Calculated properties

When a free-standing HfO2 slab (parent phase: antipolar orthorhombic Pbca, orientation: (100), cation layers: 4) (pristine surface, indexed using lattice parameters 10.0, 5.2 and 5.0 Å) is calculated with r2SCAN+rVV10 (remark: the same calculation in HSE06 missed its lab check; it may have no barrier to the lower form; only metastable; the k-mesh can miss a band edge), the ionisation energy (from the bulk band edge, mean of both faces) is 7.98 eV.
We ran r2SCAN+rVV10 on a free-standing (111) film of 5 cation layers cut from polar orthorhombic (Pca21) ZrO2 (polar axis c, at -1.5% biaxial strain, bare) (remark: not checked against measurements; the k-mesh can miss a band edge) and found that its ionisation energy (polarization's positive face) is 5.37 eV, its ionisation energy (polarization's negative face) is 7.33 eV, its electron affinity (polarization's positive face) is 2.56 eV, its electron affinity (polarization's negative face) is 4.53 eV and its computed band gap (counting any surface states) is 2.81 eV.
We ran one-shot HSE06 on r2SCAN+rVV10 orbitals and geometries on a polar o-phase (Pca21) Hf0.5Zr0.5O2 (001) film with 6 layers of metal ions and vacuum on both sides (polar axis c, Hf and Zr in alternate planes, with 1 × (O replaced by NH) on each face per 26 Å² cell, faces named by its polarization as cut) (remark: not checked against measurements; the film left that phase as it relaxed, and what it became depends on the search; sensitive to the arrangement of H; the k-mesh can miss a band edge) and found that its ionisation energy (polarization's positive face) is 6.35 eV, its ionisation energy (polarization's negative face) is 6.03 eV, its electron affinity (polarization's positive face) is 2.14 eV, its electron affinity (polarization's negative face) is 1.82 eV and its computed band gap (counting any surface states) is 4.21 eV.
We ran one-shot HSE06 on r2SCAN+rVV10 orbitals and geometries on an unsupported (101) nanosheet comprising 6 cationic layers of t-ZrO2 (P42/nmc) (indices based on a 3.6 × 3.6 × 5.2 Å unit cell, no adsorbates, 2 Y_Zr + 1 V_O per 45 Å² cell, dopants at the slab center) (remark: not checked against measurements; the doped film is only metastable; the k-mesh can miss a band edge) and found that its ionisation energy (face with the higher vacuum level) is 7.88 eV, its ionisation energy (face with the lower vacuum level) is 7.83 eV, its electron affinity (face with the higher vacuum level) is 2.41 eV, its electron affinity (face with the lower vacuum level) is 2.35 eV and its computed band gap (counting any surface states) is 5.47 eV.
We ran one-shot HSE06 on r2SCAN+rVV10 orbitals and geometries on a free-standing (110) film of 8 cation layers cut from anatase (I41/amd) TiO2 (bare) (remark: this method missed its lab check; the k-mesh can miss a band edge) and found that its ionisation energy (from the bulk band edge, mean of both faces) is 7.89 eV.